Simulation summary

At the DFT (r2SCAN) level, tetragonal VPd4Zn (P4/mmm) shows a volume of 14 Å³ per atom.